First-principles data

compound & space group & case & measured & theory & remark & enthalpy of formation [eV atom⁻¹] \\
\hline
Mo$_{3}$C$_{2}$ & #194 & - & Mo3C2 (phase not stated): formation enthalpy = -64 kJ/mol & SCAN & doubtful: it includes the strain energy of another functional's geometry & 0.2 \\
WSTe & #187 & - & - & r2SCAN+rVV10 & - & -0.4 \\
Hg$_{7}$CdS$_{6}$Te$_{2}$ & #156 & - & - & DFT (r2SCAN) & doubtful: it includes the strain energy of another functional's geometry & -0.3 \\
AlCuCoW & #25 & - & - & DFT-PBEsol & - & 0.0 \\
MoWTa$_{2}$C$_{4}$ & #38 & - & - & r2SCAN+SOC & doubtful: it includes the strain energy of another functional's geometry & -0.3 \\
Hg$_{3}$SiTe & #47 & - & - & DFT (LDA) & - & 0.1 \\
Sn$_{5}$CuNi$_{4}$ & #83 & - & - & DFT (LDA) & - & 0.0 \\
NiSe & #216 & - & NiSe (phase not stated): formation enthalpy = -14.1 kcal/mol (298 K) & AM05 & - & 0.0 \\
ordered GaP$_{0.5}$As$_{0.5}$ & #160 & ordered, space group R3m, 12% unlike pairs & - & PET-MAD-S 1.6 (machine-learned potential) & - & -0.5 \\
SnGe$_{6}$Pb & #6 & - & - & MACE-MPA-0 (machine-learned potential) & - & 0.1 \\
TaW$_{3}$S$_{4}$Se$_{4}$ & #156 & - & - & PBE+D3(BJ) & - & -0.8 \\
WZrSiN & #160 & - & - & WC & - & -0.6 \\
TaScO$_{4}$ & #115 & - & - & SevenNet-l3i5+D3(BJ) (machine-learned potential) & - & -3.1 \\
Ga$_{2}$InYN$_{4}$ & #160 & - & - & PET-MAD-S 1.6 (machine-learned potential) & - & -0.5 \\
SnSiS4 & Fmm2 & - & - & DFT-PBE & - & -0.4 \\
ZrSi2CGe2 & P3m1 & - & - & PET-MAD-S 1.6 (machine-learned potential) & - & 0.2 \\